Computed values

r2SCAN meta-GGA predicts that Nb3SnC (No. 63) (+3% biaxial strain in the (100) plane) has a mean in-plane stress, positive in tension of 5.204 GPa.